Computed values

| Formula | Space group | Case | Theory | Remark | Result |
|---|---|---|---|---|---|
| zinc-blende GaAs | F-43m | O on As's site next to a vacancy of As, net spin 0 μB at charge +2 and 1 μB at charge +1, in a metastable form at charge +2 | HISS | one charge is never the lowest (negative U); such barriers missed their lab check, and real ones can be far lower | Marcus-theory energy barrier to electron capture, initial charge +2 0.15 eV; activation barrier for capture of a hole at charge +1, Marcus model 0.03 eV |
| F substitutional at the Te site of freestanding single-layer GaTe | - | - | r2SCAN+rVV10 | a lower bound, as the guest's own compounds aren't counted; not checked against measurements | neutral defect formation energy (Ga-rich, F from F2 gas) -2.10 eV; neutral defect formation energy (Te-rich, F from F2 gas) -1.38 eV |
| otherwise H-passivated (110) surface of Ge | - | band of the symmetric B-H stretch of BH2 bonded to two Ge (one mode per cell) at the reacting site after the step B2H6(g) → BH3* + BH3(g) (at two bonded surface atoms (bare Ge and bare Ge)), slab model with a cell area of 1.4 nm² | r2SCAN+rVV10 | the product may have lower forms | mean length of the bonds involved in the stretch 1.194 Å; longitudinal Cartesian force constant between the bonded atoms 21.8 eV/Å² |
| initially clean Ir(111) after adsorption of 7.9 O atoms per nm² | - | reaction O(g) → O(surface), in-plane supercell area: 0.76 nm2 | r2SCAN+rVV10 | this method missed its lab check | integral reaction energy at this coverage, averaged from zero coverage -4.63 eV |
| C | Fd-3m | As on C's site next to a vacancy of C, net spin 2 μB at charge +1 and 1 μB at charge 0 | HSE06 | - | (0/+1) defect level above the top of the valence band 0.57 eV; (0/+1) defect level below the bottom of the conduction band 4.73 eV |
| amorphous InGaZnO4 with 6.9 OH per nm² | - | surface Zn atom (bonded to 4 O; 2.6 Å below the adsorbate-free surface's top heavy atom) beside the adsorbed product of the step O-H* + O-AlCl2* → (O)2AlCl* + HCl (earlier: AlCl3 monomer binds at O-H and loses Cl as HCl), coverage 0.86 per nm² | HSE06 ΔSCF on r2SCAN+rVV10 geometries | its lab check passed, but had no case like this; one small patch, and a learned potential made the glass; the surface is metastable, as it has a lower form; its calibration, in a metal, may not carry over; the product may have lower forms | Zn 2p3/2 core-level binding energy (CLBE, from the surface's pre-adsorption vacuum level, aligned to one measured peak) 1025.93 eV |
| amorphous In2O3 (a-In2O3) | - | O atom (bonded to 4 In; 3.82 Å from the defect) at interstitial H (charge -1; as a hydroxyl; nearest metals In at 2.6 Å, In at 2.7 Å, In at 2.7 Å, In at 2.9 Å and In at 2.9 Å) | LAK on r2SCAN geometries | such values missed their lab check; a learned potential made the glass; metals trap two of the electrons, and in HSE06 such forms are almost never as stable as charge +1; includes a lasting rearrangement of the glass | ¹⁷O quadrupolar coupling constant C_Q -1.19 MHz |
| non-crystalline MgSiO3 | - | reaction Mg-O + H2 → Mg-H + H-O of one molecule with one Mg-O bond, for one 2.03 Å bond chosen as representative, with 5 O around the Mg under attack and 1 Si plus 2 Mg around the leaving O, at 121° and 124° to the bond | rev-vdW-DF2 on r2SCAN+rVV10 geometries | barely checked against measurements; a learned potential made the glass; other bonds change too; probably about 0.2 eV too low, to judge by coupled cluster on molecules; the search is unsure in glasses with a metal | TS energy (relative to the isolated molecule and bare glass) 2.42 eV; ETS − E(lowest state of the molecule beside the bond) 2.01 eV |
| surface reaction Co(CH2CHCH2)(CO)3_ads → Co(CH2CHCH)(CO)3_ads + H_ads on single-crystal Co(0001) | - | - | harmonic transition-state theory on r2SCAN+rVV10//rev-vdW-DF2 | the same calculation in rev-vdW-DF2 missed its lab check on barriers; a ligand is bound by another atom than usual; its magnetic state may differ from rev-vdW-DF2's; it probably has a faster way to split | log10(k1/s⁻¹), forward step, T = 200 °C 6.0; log10(k1/s⁻¹), forward step, T = 300 °C 7.3; log10(k1/s⁻¹), forward step, T = 400 °C 8.2 |
| α-cristobalite SiO2(101) with 4.9 single silanols per nm² | - | reaction O-H* + ZrCp(NMe2)3 → O-Zr(NMe2)3* + CpH (first ligand exchange), 1.63 nm² cell | HSE06-D3(BJ)//r2SCAN+rVV10 with a ωB97M-V cluster correction | not checked against measurements | pre-reaction adsorption energy (negative = energetically favorable) -1.10 eV |
| 8-formula-unit perovskite SrZrO3 cell containing 1 Zr in place of Sr and 1 vacant Sr site | - | minimum-energy configuration among those tried, full stress relaxation, space group 25, pseudocubic axes a ≤ b ≤ c | LDA | not checked against measurements; includes local shifts around the defects | polar displacement parallel to a averaged over zirconium sites 0.000 Å; average polar shift of Zr in the b direction 0.000 Å; average polar shift of Zr in the c direction 0.094 Å |
| aqueous conversion of [Cu(H2P2O7)(H2O)2]⁻ (seesaw, singlet, ligand bound by 2 phosphoryl O, protonated at phosphoryl O ×2) to [Cu(H2P2O7)(H2O)]⁻ (trigonal planar, singlet, ligand bound by 2 phosphoryl O, protonated at phosphoryl O ×2) | - | balanced by liquid water; ligand, in any protonation state: pyrophosphate | ωB97M-V/SMD//B3LYP-D4 with 12 explicit outer waters and a learned potential's vibrations | not checked against measurements; unsure by about 10 kJ/mol | standard Gibbs energy change (ΔG°, 25 °C) 6.0 kJ mol⁻¹ |
| a-InGaZnO (In:Ga:Zn = 2:3:1) | - | O atom (bonded to 1 In, 2 Ga and 1 Zn; 3.50 Å from the defect) at an O vacancy holding one H (charge -1; as H on metal; the missing O was bonded to 2 In and 2 Ga; nearest metals In at 1.6 Å, In at 2.1 Å, Ga at 2.2 Å, Ga at 2.3 Å and Zn at 3.4 Å) | r²SCAN | not checked against measurements; a learned potential made the glass; metals trap two of the electrons, and in HSE06 such forms are almost never as stable as charge +1; without the cell's charged background, about 0.2 eV higher per unit of positive charge; with the core hole its sign may differ | initial-state chemical shift of the O 1s binding energy from its mean in the defect-free film 0.00 eV; O 1s binding energy shift in the initial-state approximation, relative to the same atom without the defect -0.27 eV |
| (0001) face of hexagonal-phase La2O3 after hydroxylation, with OH at an areal density of 10.0 nm⁻² | - | Cl atom (bonded to 3 La of the surface) of reacted Cl2 (split into 2 × Cl (on La)), adsorbed at an areal density of 0.83/nm² | PBEsol ΔSCF on r2SCAN+rVV10 geometries | its lab check passed, but had no case like this; one of several forms of this termination; the surface is metastable, as it has a lower form; other products may be lower; a little less sure, as it converged slowly | Cl 2p3/2 core-level binding energy (CLBE, from the surface's pre-adsorption vacuum level, aligned to one measured peak) 202.08 eV |
| NiSi | Pnma | off-center C_Ni paired with off-center O_Ni, MnP-type structure, 96-site supercell, pair separation 2.54 Å, ideal site separation 2.65 Å, 1 shared host neighbour(s), C coordinated by 4 Si, O coordinated by 3 Si | RPBE on rescaled r2SCAN geometries | not checked against measurements; may include binding to the vacancies beside the guests; the interaction reaches far, so further shells and periodic images may matter | binding energy (positive for attraction) 1.351 eV |
| WSe2 | P63/mmc | 2H polytype, in tension along [10-10], other stresses relaxed | r2SCAN+rVV10 | - | gap between the layers (at 12.5% tensile strain) 3.209 Å; gap between the layers (at 15% tensile strain) 3.204 Å; gap between the layers (at 17.5% tensile strain) 3.204 Å; gap between the layers (at 20% tensile strain) 3.200 Å; gap between the layers (at 22.5% tensile strain) 3.189 Å; gap between the layers (at 25% tensile strain) 3.171 Å |